Within HSE06 on r2SCAN geometries, an O atom (bonded to 2 In and 2 Ga; 3.70 Å from the defect) at interstitial H (charge -1; as H on metal; nearest metals Ga at 1.5 Å, In at 3.0 Å, Ga at 3.2 Å, Ga at 3.4 Å and Ga at 3.5 Å) in amorphous InGaZnO4 of low density (4.75 g/cm³) (remark: such values missed their lab check; a learned potential made the glass; usually not the lowest form at this charge; the sign means little, as η is near 1) is found to have a quadrupole coupling C_Q of ¹⁷O of 2.20 MHz.